DFT results

1. aluminum nitride (AlN), titanium at the aluminum position neighboring zinc at the aluminum position (Ti_Al–Zn_Al), charge +1, spin 1/2, about Cs symmetry, nucleus: N with 4 Al at 1.89 to 1.90 Å, 2.93 Å from the atom with the most spin, mean of 2 alike: hybrid DFT (HSE06) isotropic ¹⁴N hfcc 2.44 MHz, ¹⁴N anisotropic hyperfine constant b (A∥ = a + 2b) 2.50 MHz, ¹⁴N quadrupole coupling constant e²qQ/h 0.29 MHz, EFG asymmetry parameter η 0.23, net unpaired spin inside the atomic Voronoi polyhedron 0.044 electrons, site-projected net spin of s character (PAW sphere) 0.002 electrons
2. gallium nitride (GaN), silicon at the gallium position neighboring a nitrogen interstitial (Si_Ga–N_i), charge +1, spin 1/2, about Cs symmetry, nucleus: N with 4 Ga at 1.92 to 1.95 Å, 2.85 Å from the atom with the most spin, mean of 2 alike: PBEsol on HSE06 geometries isotropic ¹⁴N hfcc 4.48 MHz, ¹⁴N anisotropic hyperfine constant b (A∥ = a + 2b) 1.43 MHz, ¹⁴N quadrupole coupling constant e²qQ/h -0.60 MHz, net unpaired spin inside the atomic Voronoi polyhedron 0.026 electrons